Simulation summary

KBiSTe (space group No. 8)
functional: PET-OMAD-S+D3(BJ) (machine-learned potential)
shear modulus (Hill average): 13.91 GPa
Young's modulus (Hill average): 35.68 GPa
highest zone-centre vibration of the computed cell: 250.6 cm⁻¹
energy relative to the R3m order with 33% unlike pairs: 90.67 meV/atom
Poisson's ratio (Hill average): 0.282
longitudinal speed of sound in a polycrystal: 2.840 km/s

Ga2S2Te (space group No. 109), -3% biaxial strain parallel to (110), zero out-of-plane strain
functional: PBEsol
calculated band gap: 1.76 eV

Co5PdAl6 (space group No. 65)
functional: r2SCAN
net moment: 0.21 μB per atom

CrN (space group No. 194), uniaxial strain ε = -1% along [1-100]
functional: LDA
density of states within about 0.2 eV of the Fermi level: 0.692 states/eV per atom

NbV2O6 (space group No. 136)
functional: PBEsol
calculated band gap: 0.00 eV

Cd6S2SeTe3 (space group Cm), -1% biaxial strain in the (001) plane
functional: GW (G0W0 from r2SCAN)
calculated smallest direct gap: 1.262 eV

TiSn3SSe7 (space group Pm), -2.4% biaxial strain in the (001) plane, other dimensions held
functional: HSE06+D3(BJ)
calculated band gap: 0.00 eV

Ag2NiAl4 (space group No. 166)
functional: HSE06
calculated band gap: 0.00 eV